{"formula": "Ir_Al defect 4.2 Å beneath the Al/Ni-terminated (110) surface of NiAl", "xc": "r2SCAN+rVV10 on rescaled rev-vdW-DF2 geometries", "remark": "the same calculation in rev-vdW-DF2 missed its lab check on pure metals", "substitution energy (Ir taken from solid Ir, Al returned to solid Al) [eV]": 1.53}
{"formula": "diamond cubic Si", "sg": "Fd-3m", "case": "C on Si's site next to Pt on Si's site, charge -1, spin 1/2, about Cs symmetry, nucleus: Pt with 1 C at 2.19 Å and 3 Si at 2.34 to 2.40 Å, part of the defect and with the most spin", "xc": "DD-PBE0 on HSE06 geometries", "remark": "transition-metal guests' couplings missed their lab check; the orbital term is left out, and may be large", "axial ¹⁹⁵Pt hyperfine coupling b (A∥ = a + 2b) [MHz]": 215}
{"formula": "dissociation of SFCl into SCl and F in the gas phase", "xc": "ωB97M-V//ωB97X-D3(BJ)", "remark": "not checked against measurements", "bond dissociation energy at 0 K [eV]": 3.59}
{"formula": "hydroxylated m-HfO2(-111) with terminal and bridging OH coverages of 2.3 and 2.3 nm⁻²", "case": "C atom (in C6H6N; bonded to H and 2 C; one of 5 alike) of the adsorbed product of the step OH* + aniline → NHPh* + H2O, adsorbate coverage of 0.76 per nm²", "xc": "PBEsol ΔSCF on r2SCAN+rVV10 geometries", "remark": "its lab check passed, but had no case like this; the product may have lower forms", "core-level C 1s binding energy (from the vacuum level of the adsorbate-free surface, calibrated to one measured line) [eV]": 289.29}
{"formula": "aqueous-phase HF2⁻-induced scission of the silicon–nitrogen bond in SiH2(NH2)-NHSiH3 (a cluster representing hydrogen-rich nitride or polysilazane)", "case": "plus 3 explicit H2O, etchant conc. 1 M, proceeding associatively", "xc": "DLPNO-CCSD(T)/CBS//B3LYP-D4 plus ωB97M-V/SMD solvation", "remark": "this method missed its lab check; the change with temperature is unreliable; probably overstates the barrier, as another protonated group would leave first; ωB97M-V's Si-N barriers are far below those from measured etch rates", "log10 of the Eyring rate per bond in s⁻¹ (80 °C, 1 mol/L of etchant)": 5.0}
{"formula": "F-transfer step from adsorbed AlF3 to the Rh(111) surface, AlF3* → AlF2* + F*", "xc": "optB88-vdW//rev-vdW-DF2", "remark": "this method puts whole depositions too far uphill", "reaction energy (each species adsorbed separately) [eV]": 1.11}
{"formula": "CH3CHCH2 adsorbed on Cu(111)", "xc": "RPBE//rev-vdW-DF2", "remark": "the same calculation in rev-vdW-DF2 missed its lab check", "adsorption energy (negative if bound) [eV]": 0.37, "formation energy (against CH4(g) and H2(g)) [eV]": 3.41}
{"formula": "Ru(0001)-(2×2) with 0.25 ML of O in hcp sites", "case": "reacted AsH3 (split into As (on Ru) and 3 × H (on Ru)), adsorbate coverage of 0.99 per nm²", "xc": "r2SCAN on r2SCAN+rVV10 geometries", "remark": "other products may be lower", "work function with the adsorbate [eV]": 5.23}
{"formula": "gaseous AlCl2", "case": "name: aluminium dichloride", "xc": "binary-encounter-Bethe (BEB) theory on Hartree-Fock orbitals with an ωB97M-V threshold", "remark": "not checked against measurements", "total electron-impact ionization cross section at 70 eV [Å²]": 9.15, "total electron-impact ionization cross section at 100 eV [Å²]": 8.62, "total electron-impact ionization cross section at 200 eV [Å²]": 6.50, "total electron-impact ionization cross section at 500 eV [Å²]": 3.66, "total electron-impact ionization cross section at 1000 eV [Å²]": 2.18}
{"formula": "amorphous SiO2 with 4.1 OH groups/nm²", "case": "C atom (in C7H9O2Si; bonded to 2 C and Si) of the adsorbed product of the step O-SiPh(OMe)2* + H2O → O-SiPh(OH)(OMe)* + MeOH (earlier: SiPh(OMe)3 binds at O-H and loses OMe as MeOH), adsorbate coverage of 0.69 per nm²", "xc": "r2SCAN+rVV10", "remark": "one small patch, and a learned potential made the glass; the surface is metastable, as it has a lower form; the product may have lower forms", "bond length C-C [Å]": 1.40, "bond length C-Si [Å]": 1.83, "height above the adsorbate-free surface's top heavy atom [Å]": 0.0}
{"formula": "amorphous oxide with a metal composition of In:Ga:Zn = 3:2:1", "case": "In atom (neighbours O at 2.06, 2.09, 2.15, 2.18 and 2.34 Å; nearest metal Zn at 3.01 Å), pristine structure from quench run 2", "xc": "HSE06 ΔSCF on r2SCAN geometries", "remark": "not checked against measurements; a learned potential made the glass", "core-level In 3d binding-energy shift (relative to its element's mean in the defect-free film) [eV]": 0.26}
{"formula": "amorphous Al2O3 with 7.2 OH/nm²", "case": "reaction [C11H19O2]* + MoO2Cl2 → Cl* + [C11H19O2]MoO2Cl* at a full inhibitor layer of 2,2,6,6-tetramethyl-3,5-heptanedione (enol) (bound by Hthd + OH* → C11H19O2* + H2O; 1.8 per nm²), less one molecule per cell,, surface cell area 1.11 nm²", "xc": "rev-vdW-DF2//r2SCAN+rVV10", "remark": "not checked against measurements; one patch of a glass that a learned potential made; the slab has a lower form", "transition-state energy (relative to the separated reactants) [eV]": -0.09, "activation barrier (from the adsorbed state) [eV]": 1.37}